Calculated properties

DFT (PBEsol) gives GeSb2Se2Te2 (space group R-3m) (under an applied pressure of 3 GPa) a cell volume per atom of 25 A^3/atom.
r2SCAN meta-GGA gives InAl3N4 (space group P3m1) (remark: without LO-TO splitting) a highest-frequency Γ mode without LO–TO splitting of 836 1/cm.